Compound & Symmetry & System & Theory & max. displacement of host atoms [Å] \\
\hline
Sn$_{3}$PtSe$_{8}$ & #164 & neutral Sn interstitial, simulation box of 36 atoms & r2SCAN+rVV10 & 0.374 \\
Ge2N2O & Cmc21 & neutral O interstitial, 30-atom cell & PBEsol & 0.540 \\
TiMo2CrB4 & Amm2 & neutral N interstitial, 24-atom cell & PBE & 0.478 \\
phi-AgIn$_{2}$ & #140 & neutral N interstitial defect, simulation box of 24 atoms & PBE & 0.300 \\